With DFT-PBEsol, we obtain for tetragonal Sn2Co4CuMn (space group P4/mmm, no. 123) (SL with (m, n) = (1, 1)) a magnetic moment of 0.5 μB per atom. Calculations on tetragonal scheelite BiVO4 (space group I41/a) with hybrid DFT (HSE06) yield a cell parameter a of 5.115 Å, a length of lattice vector c of 11.63 Å, a crystal density of 7.073 g cm⁻³, an avg. NN distance r_NN of 1.833 Å and a mean separation ⟨d⟩ between vanadium and its 4 closest neighbors of 1.714 Å. In experiments on it, a = 5.147, c = 11.722 Å (tetragonal scheelite type). In experiments on BiVO4 (pucherite, Pbcn), the density is 6.63 g/cm³ (calculated from unit cell, X-ray). With PBEsol+DMFT, we obtain for orthorhombic TiTaSi4 (space group F222, no. 22) (SL with (m, n) = (1, 1)) a largest screened d-shell local moment in the paramagnetic phase of 0.060 μ_B, a largest instantaneous d-shell magnetic moment of 1.626 μ_B and a quasiparticle mass enhancement 1/Z of 1.046. With DFT (r2SCAN), we obtain for cubic NiTi3 (space group Pm-3n, no. 223) a D(E) averaged from about 0.4 eV below to about 0.4 eV above E_F of 1.226 states/eV per atom.